Calculated properties

We ran DFT-HSE06 on chromium substituting for tin (CrSn) in rutile O2Sn (space group P4_2/mnm, no. 136) (charge +2, spin 1, about C2v symmetry, nucleus: O with 1 Cr at 1.67 Å and 2 Sn at 2.24 Å, 1.67 Å from the atom with the most spin) and found that its p-orbital spin population in the atom's PAW sphere is -0.095 electrons.

When the hydrogen–magnesium complex (H_i–Mg_B) in zinc-blende BN (charge -1, spin 1/2, about C3v symmetry, nucleus: N with 4 B at 1.54 to 1.57 Å, 3.17 Å from the atom with the most spin, mean of 3 alike) is calculated with DFT-HSE06 (remark: this charge is never the stable one), the p-orbital spin population in the atom's PAW sphere is 0.006 electrons.

We ran DFT-HSE06 on the lithium–aluminum complex (LiGa–AlGa) in monoclinic Ga2O3 (charge 0, spin 1, on the Ga site with 4 O at a mean 1.84 Å and the Ga site with 6 O at a mean 2.00 Å, about C1 symmetry, nucleus: O with 2 Ga at 1.89 to 2.01 Å and 1 Li at 1.96 Å, with the most spin) and found that its p-orbital spin population in the atom's PAW sphere is 0.668 electrons.

When the scandium–carbon complex (ScHf–CO) in monoclinic HfO2 (space group P2_1/c, no. 14) (charge 0, spin 1/2, on the O site with 3 Hf at a mean 2.08 Å, about C1 symmetry, nucleus: O with 4 Hf at 2.16 to 2.24 Å, 2.64 Å from the atom with the most spin) is calculated with DFT-HSE06, the p-orbital spin population in the atom's PAW sphere is 0.021 electrons.

When the magnesium–germanium complex (MgAl–GeAl) in 2H-AlN (charge +1, spin 1/2, about Cs symmetry, nucleus: N with 4 Al at 1.89 to 1.90 Å, 2.9 Å from the atom with the most spin, mean of 2 alike) is calculated with DFT-HSE06, the p-orbital spin population in the atom's PAW sphere is 0.043 electrons.

When the titanium–nitrogen complex (TiHf–NO) in HfO4Si (space group I4_1/amd, no. 141) (charge 0, spin 1/2, about Cs symmetry, nucleus: N with 1 Si at 1.73 Å, 1 Ti at 2.06 Å and 1 Hf at 2.31 Å, part of the defect and with the most spin) is calculated with DFT-HSE06, the p-orbital spin population in the atom's PAW sphere is 0.547 electrons.

We ran DFT-HSE06 on the vacancy–hafnium complex (VAl–HfAl) in alpha-Al2O3 (space group R-3c, no. 167) (charge 0, spin 1, about C1 symmetry, nucleus: O with 4 Al at 1.85 to 2.10 Å, 5.55 Å from the atom with the most spin) and found that its p-orbital spin population in the atom's PAW sphere is 0.124 electrons.

We ran DFT-HSE06 on Cd on Ga's site next to interstitial Li in wurtzite GaN (space group P63mc) (charge +1, spin 1/2, about Cs symmetry, nucleus: N with 4 Ga at 1.94 to 1.95 Å, 2.98 Å from the atom with the most spin, mean of 2 alike) and found that its p-orbital spin population in the atom's PAW sphere is 0.049 electrons.

We ran DFT-HSE06 on the titanium–lanthanum complex (TiHf–LaZr) in HfO4Zr (space group Pc, no. 7) (polar orthorhombic phase, Hf and Zr in alternate (001) planes, charge 0, spin 1/2, about C1 symmetry, nucleus: O with 1 Ti at 1.92 Å, 1 O at 2.13 Å, 1 Zr at 2.13 Å and 1 La at 2.39 Å, 2.13 Å from the atom with the most spin) (remark: a lower, rearranged state exists) and found that its p-orbital spin population in the atom's PAW sphere is 0.351 electrons.

We ran DFT-HSE06 on the silicon–silicon complex (SiZr–SiZr) in monoclinic O2Zr (space group P2_1/c, no. 14) (charge +1, spin 1/2, about C1 symmetry, nucleus: O with 1 O at 2.13 Å and 3 Zr at 2.16 to 2.21 Å, with the most spin) and found that its p-orbital spin population in the atom's PAW sphere is 0.511 electrons.

We ran DFT-HSE06 on palladium substituting for titanium (PdTi) in rutile O2Ti (charge +1, spin 1/2, about C1 symmetry, nucleus: O with 1 Pd at 1.94 Å and 2 Ti at 2.16 to 2.19 Å, with the most spin) (remark: a lower, rearranged state exists) and found that its p-orbital spin population in the atom's PAW sphere is 0.682 electrons.

When Ag on Zn's site next to N on O's site in wurtzite ZnO (space group P63mc) (charge +3, spin 1/2, about Cs symmetry, nucleus: O with 3 Zn at 1.93 to 2.02 Å and 1 Ag at 2.00 Å, 3.11 Å from the atom with the most spin, mean of 2 alike) is calculated with DFT-HSE06, the p-orbital spin population in the atom's PAW sphere is -0.039 electrons.

We ran DFT-HSE06 on iridium substituting for silicon (IrSi) in beta-N4Si3 (charge -1, spin 1, about Cs symmetry, nucleus: N with 3 Si at 1.71 to 1.75 Å, 4.51 Å from the atom with the most spin, mean of 2 alike) (remark: the ground state is unsure) and found that its p-orbital spin population in the atom's PAW sphere is 0.007 electrons.